| formula | space group | system | method | remark | result |
|---|---|---|---|---|---|
| ordered Hf0.5Zr0.5O2 | #7 | zinc dopant on a hafnium site (Zn_Hf), net magnetization 0 μB (q = 0), 1 μB (q = -1) | DD-r²SCAN | a lower electronic state was found; one charge is never the lowest (negative U); one vibration describes it poorly; such values missed their lab check | Huang-Rhys parameter for charge state 0, from the relaxed geometry of charge state -1 40; 1D effective phonon energy ħΩ, charge 0, 0/-1 CCD 71 meV; Huang-Rhys parameter for charge state -1, from the relaxed geometry of charge state 0 120; 1D effective phonon energy ħΩ, charge -1, 0/-1 CCD 33 meV |
| wurtzite aluminum nitride | #186 | interstitial hydrogen atom complexed with an oxygen dopant on a nitrogen site (H_i–O_N), μ_tot(q = +2) = 0 μB, μ_tot(q = +1) = 1 μB, q = +2 in a metastable atomic configuration | DD-r²SCAN | one charge is never the lowest (negative U); the pair isn't bound at some charges; one vibration describes it poorly; from an extrapolated curve; such values missed their lab check | Huang-Rhys parameter for charge state +1, from the relaxed geometry of charge state +2 40 |
| β-gallium oxide | - | gallium vacancy complexed with a sulfur dopant on an oxygen site (V_Ga–S_O), Ga site: 4-fold O coordination, mean distance 1.84 Å, O site: 3-fold Ga coordination, mean distance 1.91 Å, net moment 0 μB (q = -1) and 1 μB (q = -2), metastable geometry for q = -1 | DD-r²SCAN | the same atoms are lower as another defect; a lower electronic state was found; one charge is never the lowest (negative U); one vibration describes it poorly; such values missed their lab check | Huang-Rhys parameter for charge state -1, from the relaxed geometry of charge state -2 36; 1D effective phonon energy ħΩ, charge -1, -1/-2 CCD 65 meV; 1D effective phonon energy ħΩ, charge -2, -1/-2 CCD 39 meV |
| monoclinic zirconia | - | nitrogen dopant on an oxygen site (N_O), O site with Zr coordination number 3 and average bond distance 2.09 Å, supercell moment 0 μB for charge +1, 1 μB for charge 0 | r2SCAN meta-GGA | one charge is never the lowest (negative U); a lower electronic state was found; one vibration describes it poorly; such values missed their lab check | Huang-Rhys parameter for charge state +1, from the relaxed geometry of charge state 0 24; 1D effective phonon energy ħΩ, charge +1, +1/0 CCD 71 meV; 1D effective phonon energy ħΩ, charge 0, +1/0 CCD 37 meV |
| 4H-SiC | P63mc | C on Si's site next to F on C's site, on the hexagonal site of Si and the quasi-cubic site of C, net spin 0 μB at charge +1 and 1 μB at charge 0 | HSE06 hybrid DFT | may be a broken-symmetry spin state; one vibration describes it poorly; such values missed their lab check | Huang-Rhys parameter for charge state +1, from the relaxed geometry of charge state 0 18; 1D effective phonon energy ħΩ, charge +1, +1/0 CCD 31 meV; Huang-Rhys parameter for charge state 0, from the relaxed geometry of charge state +1 21; 1D effective phonon energy ħΩ, charge 0, +1/0 CCD 32 meV |
| zinc-blende ZnS | - | phosphorus dopant on a sulfur site (P_S), net magnetization 0 μB (q = +3), 1 μB (q = +2) | HISS | it has rearranged away from the named sites; a lower electronic state was found; one charge is never the lowest (negative U); one vibration describes it poorly; such values missed their lab check | Huang-Rhys parameter for charge state +3, from the relaxed geometry of charge state +2 41; 1D effective phonon energy ħΩ, charge +3, +3/+2 CCD 34 meV; Huang-Rhys parameter for charge state +2, from the relaxed geometry of charge state +3 100; 1D effective phonon energy ħΩ, charge +2, +3/+2 CCD 24 meV; emission FWHM at 0 K for electron capture in charge state +3 0.33 eV |
| beta-silicon nitride | #176 | nitrogen vacancy complexed with a hafnium dopant on a silicon site (V_N–Hf_Si), N site with Si coordination number 3 and average bond distance 1.73 Å, supercell moment 1 μB for charge +2, 0 μB for charge +1 | r2SCAN meta-GGA | one charge is never the lowest (negative U); one vibration describes it poorly; one charge would lose its carrier to a band; from an extrapolated curve; such values missed their lab check | Huang-Rhys parameter for charge state +2, from the relaxed geometry of charge state +1 43 |
| alpha-quartz silica | #154 | oxygen vacancy complexed with a magnesium dopant on a silicon site (V_O–Mg_Si), μ_tot(q = 0) = 0 μB, μ_tot(q = -1) = 1 μB, q = 0 in a metastable atomic configuration | HISS | it has rearranged away from the named sites; one vibration describes it poorly; such values missed their lab check | Huang-Rhys parameter for charge state 0, from the relaxed geometry of charge state -1 91; 1D effective phonon energy ħΩ, charge 0, 0/-1 CCD 25 meV; Huang-Rhys parameter for charge state -1, from the relaxed geometry of charge state 0 84; 1D effective phonon energy ħΩ, charge -1, 0/-1 CCD 34 meV; emission FWHM at 0 K for electron capture in charge state 0 0.66 eV; free-to-bound emission linewidth at 0 K (hole capture in charge state -1) 0.69 eV |
| zinc-blende ZnSe | - | interstitial hydrogen atom (H_i), net magnetization 0 μB (q = +1), 1 μB (q = 0) | r2SCAN meta-GGA | a lower electronic state was found; one charge is never the lowest (negative U); one vibration describes it poorly; from an extrapolated curve; such values missed their lab check | Huang-Rhys parameter for charge state 0, from the relaxed geometry of charge state +1 49 |